DFT (r2SCAN) predicts that TiTa₈Nb₂ [C2/m] has an energy of formation of 0.02 eV/atom.

r2SCAN+rVV10 predicts that La8PSe4S3 [R-3m] has an energy of formation of -2.32 eV/atom.

DFT (r2SCAN) gives CaLaH₅ [I4₁md] an energy of formation of -0.66 eV/atom.

DFT (r2SCAN) predicts that Y₂Pt₅Cu₂Zn [P4/mbm] has an energy of formation of -0.84 eV/atom.